DFT results

## InP, Be-N pair (BeIn–NP), charge +2, Cs symmetry, local vibrational mode: the 7th highest of 9 found about its light atoms, in a phonon gap
r²SCAN results
mode kinetic energy fraction on the smaller contributor of 2 nearby In atoms: 0.03

## monoclinic HfO$_2$(001) after fluorination, with 7.6 F atoms/nm² in bridge sites, B atom (bonded to 3 F, and to O of the surface) of intact adsorbed BF3, at a coverage of 0.95/nm²
HSE06 ΔSCF on r²SCAN+rVV10 geometries results
remark: not checked against measurements; one of several forms of this termination; the surface is metastable, as it has a lower form
B 1s binding energy shift relative to B bonded to 3 F in gas-phase BF$_3$: -2.71 eV

## amorphous multicomponent oxide with In, Ga and Zn cations in a mole ratio of 3:1:1, O atom (bonded to 2 In and 1 Ga; 3.56 Å from the defect) at an O vacancy (charge 0; the missing O was bonded to 3 In and 1 Zn; nearest metals In at 1.8 Å, In at 2.1 Å, Zn at 2.4 Å, In at 2.4 Å and Ga at 2.9 Å)
LAK on r²SCAN geometries results
remark: such values missed their lab check; a learned potential made the glass
¹⁷O quadrupole coupling constant (C_Q): 5.22 MHz

## a bilayer of WSSe (S-W-Se from the bottom) on WSSe (Se-W-S from the bottom) in AbA BcB stacking, under a vertical pressure of 8 GPa, sites lettered from the bottom, anions in capitals
LDA results
remark: not checked against measurements
interlayer gap Δz between the interfacial atomic planes: 2.449 angstrom
electrostatic potential of the top vacuum region relative to the bottom one: -188.1 mV
in-plane rigid-layer mode frequency: 33.1 cm-1
layer-breathing mode (LBM) frequency for rigid layers: 57.5 cm-1
K-point splitting of the top two valence bands: 215 meV
avg. ESP at upper-layer atoms minus avg. ESP at lower-layer atoms: -187.1 mV

## Pt(CH$_3$)$_2$(CO)$_2$ on Si-terminated PtSi(011) (cell axes b < a < c) pre-covered with 5.7 I/nm², slab cell with a surface area of 1.58 nm²
r²SCAN+rVV10//rev-vdW-DF2 results
remark: the same calculation in rev-vdW-DF2 missed its lab check on clean surfaces; the surface itself rearranges; it may split as it lands; it binds differently on the clean surface
E$_{ads}$ − E$_{ads}$(clean surface), positive if weaker: 1.11 eV

## CH$_3$C(CH$_2$)OH adsorbed on the Al/Cu-terminated (001) surface of η2-CuAl, indexed with b < c < a
r²SCAN+rVV10//rev-vdW-DF2 results
remark: the same calculation in rev-vdW-DF2 missed its lab check on binding energies
harmonic ΔG$_{ads}$ at 200 °C, 10 Pa: -0.43 eV
harmonic ΔG$_{ads}$ at 300 °C, 10 Pa: -0.15 eV
harmonic ΔG$_{ads}$ at 400 °C, 10 Pa: 0.14 eV

## interstitial C at the coincidence interface of B20 CoSi(001) with TiN(001), most stable site, one solute atom per 0.77 nm², matched at 4:9 surface cells, rotated by 0°, TiN strained by -2.4% and -2.4%
r²SCAN results
remark: an idealized interface, with no sites tried inside the TiN; r2SCAN probably overstates its magnetism; the host has moments that may be an artifact; the interface was relaxed in a higher electronic state
closest C-N separation at the solute atom: 1.38 angstrom
net atomic charge of the C solute (Bader): -0.99 e
Hirshfeld magnetic moment of the C solute: 0.00 Bohr magnetons
C solute Voronoi volume: 7.9 Å3

## NaCl (Fm$\bar{3}$m), fully relaxed (110)[1$\bar{1}$0] shear deformation
r²SCAN results
normal strain ε$_n$ across the shear plane at γ = 1.4%: 0.1 %
normal strain ε$_n$ across the shear plane at γ = 3.5%: 0.3 %
normal strain ε$_n$ across the shear plane at γ = 7%: 0.9 %
normal strain ε$_n$ across the shear plane at γ = 10.5%: 1.8 %
normal strain ε$_n$ across the shear plane at γ = 14%: 3.3 %

## Mg-Ti co-doped wurtzite AlN with 8.33% Mg and 8.33% Ti on the cation sites, film orientation (0001), biaxial strain -2%, one Al$_{40}$Mg$_4$Ti$_4$N$_{48}$ SQS, switching path: uniform, via layered hexagonal
r²SCAN+rVV10 results
remark: this method missed its lab check; real films switch at far lower fields
E$_c$ (intrinsic, max. path slope, forward): 39.4 MV/cm
backward-switching intrinsic E$_c$, from the steepest gradient of the energy–polarization path: 38.0 MV/cm

## amorphous indium-gallium oxide (3:1 In:Ga), O atom (bonded to 4 In; 1.82 Å from the defect) at interstitial H (charge -1; as a hydroxyl; nearest metals In at 2.6 Å, In at 2.6 Å, In at 2.7 Å, In at 2.7 Å and In at 3.1 Å)
r²SCAN results
remark: such values missed their lab check; a learned potential made the glass; metals trap two of the electrons, and in HSE06 such forms are almost never as stable as charge +1; includes a lasting rearrangement of the glass
¹⁷O quadrupole coupling constant (C_Q): -2.68 MHz
η$_Q$: 0.37

## amorphous indium-zinc oxide (5:1 In:Zn), O atom (bonded to 4 In; 3.59 Å from the defect) at an O vacancy (charge +2; the missing O was bonded to 3 In; nearest metals In at 2.1 Å, In at 2.1 Å, In at 2.7 Å, Zn at 3.0 Å and In at 3.8 Å)
LAK on r²SCAN geometries results
remark: such values missed their lab check; a learned potential made the glass
¹⁷O quadrupole coupling constant (C_Q): -1.86 MHz

## β-Si3N4(0001) with 6.0 OH and 6.0 NH per nm², Zn atom (in C2H5Zn; bonded to C, and to O of the surface) of the adsorbed product of the step O-H* + ZnEt2 → O-ZnEt* + C2H6, coverage 0.67 per nm²
HSE06 ΔSCF on r²SCAN+rVV10 geometries results
remark: not checked against measurements; the surface is metastable, as it has a lower form; the product may have lower forms
Zn 2p3/2 core-level shift vs. Zn bonded to 2 C in gas-phase diethylzinc: 0.18 eV

## amorphous In-Ga-Zn oxide (In:Ga:Zn = 1:3:6), Zn atom (bonded to 5 O; 3.70 Å from the defect) at interstitial H (charge -1; as H on metal; nearest metals Zn at 1.6 Å, In at 2.2 Å, Zn at 2.6 Å, Ga at 2.7 Å and Ga at 3.1 Å)
HSE06 on r²SCAN geometries results
remark: such values missed their lab check; a learned potential made the glass; usually not the lowest form at this charge; includes a lasting rearrangement of the glass
C_Q (e²qQ/h) of ⁶⁷Zn: 12.8 MHz

## one Ag adatom on strained Al(111) (ε$_{xx}$ = ε$_{yy}$ = +1.5%)
RPBE results
remark: the same calculation in r2SCAN+rVV10 missed its lab check on metal adatoms
adatom adsorption energy E$_{ads}$ (gas-phase atom as zero, negative if bound): -1.823 eV

## amorphous In-Ga-Zn oxide (In:Ga:Zn = 2:1:2), Ga atom (with a share of the trapped electrons; neighbours O at 1.86, 1.86 and 1.88 Å; nearest metal Ga at 2.39 Å; 2.31 Å from the defect) at interstitial H (charge -1; as a hydroxyl; nearest metals Ga at 2.3 Å, Ga at 2.5 Å, Ga at 2.6 Å, Zn at 2.6 Å and In at 2.6 Å)
LAK on r²SCAN geometries results
remark: such values missed their lab check; a learned potential made the glass; metals trap two of the electrons, and in HSE06 such forms are almost never as stable as charge +1; includes a lasting rearrangement of the glass
⁷¹Ga quadrupolar coupling constant C_Q: -20.9 MHz
η$_Q$: 0.11

## AlGaSb$_2$ (P$\bar{4}$m2), Mn at an interstitial site (Mn$_{i}$), atomically ordered alloy
HSE06 results
remark: a lower state may be missing; this method missed its lab check on levels
emission linewidth at room temperature for hole capture by the +1 charge state: 0.22 eV